Calculated properties

With HISS, we obtain for an O vacancy near the interface of amorphous Al2O3 on amorphous InGaZnO4 (2.4 Å into the amorphous InGaZnO4 from interface 1) (remark: one site in one model; shallow levels aren't counted; a nearby site is lower; a lower state of another sort isn't counted; a lower structure may be missing) a stable charge state at the VBM of amorphous InGaZnO₄ of 2 e and a stable defect charge for the Fermi level at the bottom of the conduction band of amorphous InGaZnO₄ of 0.00 e.

Calculations on the oxygen vacancy complexed with NH in the vicinity of the SiO₂/InGaZnO₄ interface (both amorphous, model 2) (depth in a-SiO₂ = 1.7 Å, relative to interface 1) with HSE06 (remark: one site in one model; shallow levels aren't counted; the passivant doesn't stay bonded at the defect; includes a wider rearrangement of the stack) yield a stable charge state at the VBM of amorphous InGaZnO₄ of 3 e and a stable defect charge for the Fermi level at the bottom of the conduction band of amorphous InGaZnO₄ of 0.00 e.